First-principles data

VCr6Al in P4/mmm
functional: GGA-PBE
density: 6.54 g/cm³
energy above competing phases: 71 meV/atom
cohesive energy: 4.20 eV/atom
states at Fermi level: 0.74 per eV per atom

Hf2CS2 in P-3m1
functional: r²SCAN+rVV10
density: 8.03 g/cm³
energy above competing phases: 114 meV/atom
cohesive energy: 6.87 eV/atom
states at Fermi level: 0.17 per eV per atom

EuIr2Ga2 in I4/mmm
functional: r2SCAN meta-GGA
density: 12.13 g/cm³
energy above competing phases: -49 meV/atom
cohesive energy: 5.12 eV/atom
states at Fermi level: 0.51 per eV per atom

LiNi2FeO4 in Pmm2
functional: r²SCAN+U
density: 5.65 g/cm³
energy above competing phases: 35 meV/atom

KVCl3 in Pnma
functional: r²SCAN+U+rVV10
density: 2.67 g/cm³
energy above competing phases: -13 meV/atom

CsInBr3 in I4/m
functional: r²SCAN+rVV10
density: 4.38 g/cm³
energy above competing phases: 21 meV/atom
cohesive energy: 2.99 eV/atom

Ni3SnBiS2 in R-3m
functional: r2SCAN meta-GGA
density: 7.88 g/cm³
cohesive energy: 3.95 eV/atom
states at Fermi level: 0.27 per eV per atom

Mn2Zr5N8 in I4/mmm
functional: r2SCAN meta-GGA
density: 6.17 g/cm³
cohesive energy: 6.31 eV/atom
states at Fermi level: 0.177 per eV per atom